First-principles data

Crystal & Case & Method & Remark & Base-10 logarithm of the equilibrium fractional coverage of the intact adsorbate at 250 °C, without reactions \\
\hline
amorphous SiO2 with 4.1×10¹⁴ OH/cm² & tetrakis(dimethylamido)hafnium adsorbed on a full inhibitor layer of benzotriazole (bound by benzotriazole + OH* → C6H4N3* + H2O; 2.1 per nm²), surface cell area 1.45 nm², p = 10 Pa & transition-state theory on optB88-vdW//r2SCAN+rVV10 & not checked against measurements; one patch of a glass that a learned potential made; the slab has a lower form; with estimated vibrations & -4.2 \\